formula	symmetry	functional	formation energy [eV per atom]
TiCaNP	R3m	PBE	-1.11